DFT results

According to HSE, the fluorine interstitial in germanium (net charge -1 e) has an on-site force constant of F (in any direction) of 2.7 eV/Å².

At the transition-state theory on rev-vdW-DF2//r2SCAN+rVV10 level, the reaction WCl5 → WCl4* + Cl* on bare TiN(100) surface (1.16 nm² surface unit cell, gas-phase pressure of 10 Pa) (remark: this method missed its lab check on sticking probabilities; its electronic state is in doubt) shows a Arrhenius activation energy of the reaction from the adsorbed state (250 °C) of 0.92 eV, a log10 of the rate constant of the reaction from the adsorbed state in s⁻¹ (250 °C) of 4.0, a log10 of the reverse rate constant in s⁻¹ (250 °C) of 2.9 and a log10 of the forward rate per site in s⁻¹, ignoring the reverse reaction (250 °C) of 3.7.

At the r2SCAN+rVV10 level, La-substituted wurtzite GaN (16.7% cation-site substitution) ((0001) film, in-plane biaxial strain -2%, a single quasi-random Ga<sub>40</sub>La<sub>8</sub>N<sub>48</sub> configuration) shows a mean Born effective charge of Ga (perpendicular to c) of 2.66 e, a mean Born effective charge of Ga (along c) of 2.80 e, a mean Born effective charge of La (perpendicular to c) of 3.91 e, a mean Born effective charge of La (along c) of 4.13 e, a mean Born effective charge of N (perpendicular to c) of -2.87 e and a mean Born effective charge of N (along c) of -3.03 e.

At the HSE06 ΔSCF on r2SCAN+rVV10 geometries level, an O atom (bonded to 2 O) of gaseous ozone (O3) (isolated molecule) shows a core-level O 1s binding energy (from the vacuum level, calibrated to one measured line) of 547.52 eV and a core-level O 1s binding-energy shift (relative to O bonded to 2 H in gaseous H2O) of 7.62 eV.

At the ωB97M-V//ωB97X-D3(BJ) level, the gas-phase dissociative ionization e⁻ + SiH2(vinyl) → SiH(vinyl)⁺ + H + 2 e⁻ (remark: not checked against measurements) shows a thermochemical threshold energy at 0 K of 10.94 eV.

According to B2GP-PLYP-D3(BJ)//ωB97X-D3(BJ), the gas-phase ion-pair formation e⁻ + MoCl(OMe) → Mo(OMe)⁺ + Cl⁻ + e⁻ (remark: not checked against measurements) has a thermochemical threshold energy at 0 K of 7.89 eV.

According to ωB97M-V//ωB97X-D3(BJ), gaseous MnCl2⁻ (anion of: manganese dichloride) has a ground-state spin multiplicity of 5.

At the ωB97M-V/C-PCM//B3LYP-D4 level, the reaction of the OH⁻ anion with Al(OH)<sub>2</sub>(H<sub>2</sub>O)–SbH<sub>2</sub> (model compound for AlSb) that cleaves the Al–Sb linkage in water (1 M etchant, +3 explicit H2O, hydrolytic cleavage) (remark: this method missed its lab check; the change with temperature is unreliable; the metal has fewer neighbors than in many solids, so may react far more easily than its film; the metal may hold too few waters; ωB97M-V's barriers on metals are below measured ones) shows a log10 of the Eyring rate per bond in s⁻¹ (80 °C, 1 mol/L of etchant) of 11.1.

According to r²SCAN, an O atom (bonded to 4 In; 3.19 Å from the defect) at an O vacancy holding two H (charge 0; as two H on metals; the missing O was bonded to 4 In; nearest metals In at 2.1 Å, In at 2.2 Å, In at 2.6 Å, In at 2.6 Å and In at 3.5 Å) in amorphous In-Ga oxide (In:Ga = 2:1) (remark: such values missed their lab check; a learned potential made the glass) has a quadrupole coupling C_Q of ¹⁷O of 2.60 MHz and a field-gradient asymmetry η of 0.39.

At the ωB97M-V/SMD//B3LYP-D4 level, the first intermediate in the aqueous cleavage of the Si-O bond of Si(OH)3-OB(OH)3⁻ (a cluster model of borosilicate glass) by water (helped by H3PO4) (3 further explicit waters, etchant at 1 mol/L, associative path; at this point: adduct) shows a Si-O Wiberg bond order (bond to the leaving group) of 0.51, an intrinsic atomic orbital charge on the central Si of 1.89 e and an intrinsic atomic orbital charge on the leaving O of -0.74 e.

At the PBEsol on HSE06 geometries level, a substitutional cadmium dopant in silicon (charge +1, spin 3/2, about Td symmetry, nucleus: Cd with 4 Si at 2.58 Å, part of the defect and with the most spin) shows a net spin on the atom (in its Voronoi cell) of 0.270 electrons.

At the r²SCAN level, MgO [Fm-3m] (in tension along [110], other stresses relaxed) shows a true tensile stress (at 1% tensile strain) of 3.26 GPa, a true tensile stress (at 2.5% tensile strain) of 7.76 GPa, a true tensile stress (at 5% tensile strain) of 14.3 GPa, a true tensile stress (at 7.5% tensile strain) of 19.7 GPa, a true tensile stress (at 10% tensile strain) of 24.1 GPa and a true tensile stress (at 12.5% tensile strain) of 27.6 GPa.

At the rev-vdW-DF2//r2SCAN+rVV10 level, SiH4 adsorbed on hydroxylated monoclinic ZrO2(001), with 7.5 bridging OH per nm² (coverage 0.93 per nm², intact) (remark: not checked against measurements) shows an adsorption energy (negative if bound) of -0.26 eV.

According to GGA-PBEsol, a free-standing 0.78 nm diameter [100] nanowire of cobalt aluminide [No. 221] (wire stoichiometry Al<sub>6</sub>Co<sub>6</sub>, 12 atoms in the 1D unit cell, temperature 300 K, axial current flow) (remark: not checked against measurements) has a ballistic conductance of 7.01 G₀, a ballistic conductance per cross-sectional area of 1.14 ×10¹⁵ S/m², a ratio to the bulk's ballistic conductance per area of 2.34 and a ratio to the bulk's conductivity (at the same constant relaxation time) of 1.80.

According to optB88-vdW//rev-vdW-DF2, HCN* dissociation to CH* + N* at the (0001) surface of ruthenium (remark: not checked against measurements) has a reaction energy (each species adsorbed separately) of -1.12 eV.

At the CCSD(T)//ωB97X-D3(BJ) level, gas-phase ligand exchange between PtCl2(CO)2 and SiH(CH3)3 to form PtHCl(CO)2 and SiCl(CH3)3 (remark: not checked against measurements) shows a reaction enthalpy at 298 K of -91.3 kJ/mol.

According to r²SCAN, amorphous In-Zn-O (In:Zn = 1:3) (remark: a learned potential made the glass; not checked against measurements) has a mean electron effective mass of 0.194 m_e.

At the r2SCAN+rVV10 level, one V atom on free-standing monolayer 1T-ZrS2 with one S vacancy in the upper face (remark: not checked against measurements; assumes that the spin changes freely) shows a barrier to pass through the sheet from where it lands (from above) of 1.88 eV and a barrier to pass through the sheet from where it lands (from below) of 2.41 eV.

According to PBE0-D3(BJ), the gas-phase reaction GeH2Cl2 → GeH2Cl + Cl has a Ge-Cl distance to the leaving ligand in the reactant of 2.137 Å, a total Wiberg-Mayer bond order to the leaving ligand of 0.90, a relaxed force constant of the bond that breaks of 257 N/m, a Bader charge on the leaving ligand in the reactant of -0.56 e and an electronic dissociation energy to unrelaxed fragments of 404 kJ/mol.

According to HSE06 ΔSCF on r2SCAN geometries, a Zn atom (neighbours O at 1.91, 1.96, 2.01 and 2.08 Å; nearest metal Zn at 3.11 Å) in a-InGaZnO<sub>4</sub> (low density, 5.24 g/cc) (melt-quench model no. 4, without defects) (remark: not checked against measurements; a learned potential made the glass) has a core-level Zn 2p binding-energy shift (relative to its element's mean in the defect-free film) of -0.49 eV.

According to ωB97X-D3(BJ), the gas-phase protonolysis TS for IrF<sub>6</sub> + HCOOH → Ir(HCOO)F<sub>5</sub> + HF (quartet path) has a Ir-F distance (breaking bond) of 2.52 Å, a Ir-F Mayer bond order (breaking bond) of 0.18, a H-O distance (breaking bond) of 1.80 Å, a H-O Mayer bond order (breaking bond) of 0.03, a Ir-O distance (forming bond) of 2.63 Å and a Ir-O Mayer bond order (forming bond) of 0.12.

At the PBEsol on r2SCAN geometries level, an extra Ru atom in amorphous Ta2O5 (charge +3, mean over cells) (remark: not checked against measurements; a learned potential made the glass; a lower path may be missing) shows a barrier to migrate 10 Å from its lowest site of 2.47 eV.

At the ωB97M-V//ωB97X-D3(BJ) level, gaseous HiPr-fmd (name: N,N'-diisopropylformamidine) shows a N 2p share of the orbital emptied by vertical ionization of 80 %, a C 2p share of the orbital emptied by vertical ionization of 14 % and a root-mean-square radius of the orbital emptied by vertical ionization of 1.9 Å.

At the B2GP-PLYP-D3(BJ)//ωB97X-D3(BJ) level, the CoCl<sub>2</sub> + Cl⁻ channel of DEA to gaseous CoCl<sub>3</sub> (remark: not checked against measurements) shows a thermochemical threshold energy at 0 K of -1.86 eV.